Computed values

V0.25Ru0.75O2 (P42/mnm), random alloy / r²SCAN+U / enthalpy of mixing: 14.4 meV/atom / regular-solution coefficient of the mixing energy: 0.230 eV per shared site / D_calc: 6.43 g/cm³ / excess volume relative to Vegard's law: 0.4 %